| compound | symmetry | functional | result |
|---|---|---|---|
| BaReH₉ | Cmcm, No. 63 | r²SCAN | calculated least direct gap 4.41 eV; calculated band gap with spin-orbit coupling 4.18 eV |
| LaCu₄P₃ | P4/mmm, No. 123 | r²SCAN | mean Bader charge (La) 1.63 e; mean Bader charge (Cu) 0.28 e; mean Bader charge (P) -0.91 e |